RPBE predicts that a single Rh adatom at a B step (with a triangular microfacet) of Cu(111) (remark: the same calculation in r2SCAN+rVV10 missed its lab check on metal adatoms; the adatom is metastable, as it's lower once it enters or rearranges the surface) has a ΔE_ads at the bottom of the step, from the free atom (negative for exothermic adsorption) of -3.937 eV.